Calculated properties

With PW91, we obtain for Hf₂N₄TiZr in P2/m (+2% (001) biaxial strain) a computed electronic band gap of 0.00 eV. With HSE06@PBE, we obtain for I₆K₂PbSn in P4/mmm a computed electronic band gap of 1.28 eV. Calculations on HfZrTi2O8 in Pmm2 (at 5 GPa) with GGA-PBE yield a computed electronic band gap of 2.26 eV. With GGA-PBEsol, we obtain for ordered GaP₀.₅Sb₀.₅ in R3m (-2.4% (11-20) biaxial strain) a computed electronic band gap of 0.00 eV.